{"compound": "Hf₂ZrTiO₈", "space_group": "I-4", "system": "-1.2% biaxial strain in the (100) plane", "method": "CHGNet 0.3.0+D3(BJ) (machine-learned potential)", "E_strained − E_unstrained [meV/atom]": 2.399, "avg. in-plane stress (+ = tension) [GPa]": -3.693}
{"compound": "Lu₂CoGa₈", "space_group": "P4/mmm", "method": "DFT (PBE)", "volume per atom [Å³/atom]": 17.7}